B2GP-PLYP-D3(BJ)//ωB97X-D3(BJ) gives dissociative ionization of gas-phase ZrH$_2$Cl by electron impact to give ZrH$_2$⁺ + Cl + 2e⁻ (remark: not checked against measurements; a structure keeps a stray imaginary mode) a 0 K thermochemical threshold energy of 12.35 eV.